crystal, system, functional, remark, stable charge state at the VBM of Al0.25Ga0.75N [e], stable charge state at the CBM of Al0.25Ga0.75N [e]
an O vacancy near the interface of Al2O3 on Al0.25Ga0.75N(0001), "3.9 Å into the amorphous Al2O3 from interface 2, the N face, (000-1), of Al0.25Ga0.75N against Al2O3, at a site bonded to 4 Al", HISS, one site in one model; shallow levels aren't counted; a lower structure may be missing, 2, 0.00